| Formula | Space group | System | Functional | Remark | Result |
|---|---|---|---|---|---|
| GaZnFe4N2 | No. 187 | - | r2SCAN+rVV10 | - | magnetic moment per atom 0.93 μB per atom |
| InCa2 | No. 139 | - | r2SCAN+rVV10 | doubtful | DOS within ~0.2 eV of EF 0.610 states/eV per atom |
| Co5Mo | No. 65 | same cell size and shape as FeCo5 | r2SCAN | - | aggregate compressional wave velocity VP 6.460 km/s; transverse wave speed cT in a polycrystalline solid 3.481 km/s; ΘD (elastic) 520.5 K |
| CuCoTi2 | No. 139 | - | LDA | - | DOS within ~0.2 eV of EF 1.217 states/eV per atom; highest spin magnetic moment among all atomic sites 0.000 μB |
| MnWTi | No. 107 | +1% (110) biaxial strain | r2SCAN | - | computed Eg 0.00 eV |
| Al2NiB2 | No. 127 | - | HSE06 | - | volume per atom 9.6 Å³ per atom |
| Al4CuCaGe2 | No. 166 | - | OFR2 | - | DOS within ~0.2 eV of EF 0.206 states/eV per atom |
| HfTiZr2Te8 | C2 | - | r2SCAN+D3(BJ) | - | volume per atom 29.8 Å³ per atom |